Simulation summary

Compound & Case & Theory & Result \\
\hline
intermediate in the aqueous cleavage of the Si-O bond of Si(OSiH3)(CH3)2-OSiH3 (a cluster model of a low-k organosilicate) by HF with HCl & 3 further explicit waters, etchant at 1 mol/L, its parts already together, associative path; at this point: adduct & ωB97M-V/SMD//B3LYP-D4 & Si(central)–O(leaving) Wiberg index 0.28; charge of the central Si in Knizia's intrinsic atomic orbital scheme 1.70 e; charge of the departing O atom in the intrinsic atomic orbital basis -0.85 e; new-bond Si–F Wiberg index 0.44 \\
TS1 for Si–O cleavage by HF in the SiO₂ cluster model Si(OH)F₂-OSiH₃ in aqueous solution & 4 further explicit waters, etchant at 1 mol/L, associative path; at this point: Si-F forms and H transfer & ωB97M-V/SMD//B3LYP-D4 & Si(central)–O(leaving) Wiberg index 0.75; charge of the central Si in Knizia's intrinsic atomic orbital scheme 2.03 e; charge of the departing O atom in the intrinsic atomic orbital basis -1.02 e; Wiberg bond index of the forming Si–F bond 0.17 \\